Simulation summary

We ran LAK on r2SCAN geometries on an In atom (neighbours O at 2.09, 2.10, 2.18, 2.18 and 2.21 Å; nearest metal Zn at 3.26 Å; 4.86 Å from the defect) at an O vacancy (charge +1; the missing O was bonded to 2 In and 1 Ga; nearest metals In at 2.1 Å, In at 2.2 Å, Ga at 3.0 Å, In at 3.2 Å and Ga at 3.5 Å) in InGaZnO4 in the amorphous state (remark: a learned potential made the glass; it may ionize in a larger cell; this form is never the stable one in HSE06) and found that its net s spin on the atom (in its PAW sphere) is 0.007 electrons, its net p spin on the atom (in its PAW sphere) is 0.004 electrons and its net d spin on the atom (in its PAW sphere) is 0.001 electrons.